First-principles data

At the rVV10 level, Sn4N4At3Br (Fmm2) shows a N(E) within ~0.4 eV of E_F of 0.115 states/eV per atom, a G_Hill of 20.94 GPa, a Young's modulus E in the Hill approximation of 53.38 GPa and a Hill-averaged Poisson ratio of 0.275.
According to r²SCAN, NbW3Mo6 (Amm2, orthorhombic) has a N(E) within ~0.4 eV of E_F of 0.485 states/eV per atom and a largest normal-mode wavenumber at the simulation cell's Brillouin-zone center of 270.9 1/cm.
At the r²SCAN+SOC level, Ti5TaAl2C4 (P3m1, trigonal) shows a N(E) within ~0.4 eV of E_F of 0.310 states/eV per atom.
At the BEEF-vdW level, Ti2Ta2SeS (Imma, orthorhombic) shows a N(E) within ~0.4 eV of E_F of 0.603 states/eV per atom and an E_mix (ref. TiTaSe and TiTaS, both P4/nmm) of 1.514 meV atom⁻¹.
At the vdW-DF3-opt1 level, GeTe2 (P2_1/c, monoclinic) shows a N(E) within ~0.4 eV of E_F of 0.325 states/eV per atom.
According to HSE06, InAlBSb3 (Cm, monoclinic) has a N(E) within ~0.4 eV of E_F of 0.052 states/eV per atom.
At the PBEsol level, KHg2-type SrAl2 shows a N(E) within ~0.4 eV of E_F of 0.360 states/eV per atom and a direction-averaged ρλ of 40.65 10⁻¹⁶ Ω m².
According to HISS, CaYAu2Li2 (Cm, monoclinic) has a N(E) within ~0.4 eV of E_F of 0.469 states/eV per atom and an E_mix (ref. CaAuLi and YAuLi, both Imm2) of -5.456 meV atom⁻¹.